DFT results

According to DFT-r2SCAN, tetragonal Pd<sub>25</sub>Hf<sub>5</sub>Te<sub>8</sub> (#87) has a computed band gap E<sub>g</sub> of 0.00 eV.

According to DFT-r2SCAN, the (3-11) surface of Lu16O23 (P1) has a surface energy γ of 1.14 J/m^2.